Calculated properties

tetragonal CuAl2 (copper dialuminide) (#140), Os diffusing by the vacancy mechanism, on Al's site, paired with a vacancy of Al
functional: PBEsol on r²SCAN geometries
remark: not checked against measurements; activation energies built on it missed their lab check
migration barrier in all three dimensions: 1.11 eV
highest saddle-point energy for solute jumps, relative to the most stable solute–vacancy pair: 1.11 eV

RhAl (Pm-3m), Ru migration by the vacancy mechanism, starting from Ru on Al's site and a vacancy of Al, whose lowest pair has Ru moved to Rh's site
functional: RPBE on r²SCAN geometries
remark: not checked against measurements; an upper bound; activation energies built on it missed their lab check
migration barrier in all three dimensions: 2.24 eV
highest saddle-point energy for solute jumps, relative to the most stable solute–vacancy pair: 1.94 eV